DFT results

SnPbTe2 in P4/mmm by r²SCAN → energy of mixing from PbTe and SnTe in the Fm-3m structure 7.185 meV/atom
SnPb3Te4 in Pm-3m by r²SCAN (remark: doubtful: it includes the strain energy of another functional's geometry) → energy of mixing from PbTe and SnTe in the Fm-3m structure 5.347 meV/atom